DFT results

rev-vdW-DF2 with spin-orbit coupling run on a 4-layer stack of H-MoTe2 in AbA BcB CbC BcB stacking, sites lettered from the bottom, anions in capitals (remark: not checked against measurements) finished: energy of the valence band top at K measured from the vacuum level above = -4.943 eV, projected weight of the highest-energy valence band state on layer 1 from the bottom = 1 %, projected weight of the highest-energy valence band state on layer 2 from the bottom = 43 %, projected weight of the highest-energy valence band state on layer 3 from the bottom = 10 %, projected weight of the highest-energy valence band state on layer 4 from the bottom = 46 %, CBM energy at 0.60 of the distance from Γ to K, referenced to the top-surface vacuum level = -4.160 eV
r2SCAN+rVV10 run on 5-layer stack of WSe2 in AbA BcB CbC BaB AcA stacking, sites lettered from the bottom, anions in capitals (remark: not checked against measurements) finished: E_VBM(Γ) − E_vac (top side) = -5.139 eV, projected weight of the highest-energy valence band state on layer 1 from the bottom = 2 %, projected weight of the highest-energy valence band state on layer 2 from the bottom = 12 %, projected weight of the highest-energy valence band state on layer 3 from the bottom = 31 %, projected weight of the highest-energy valence band state on layer 4 from the bottom = 41 %, projected weight of the highest-energy valence band state on layer 5 from the bottom = 14 %